Compound, Space group, Theory, max. atomic spin moment ms [μB]
Ba₂CaMn₃O₆, Fmmm, r²SCAN, 4.270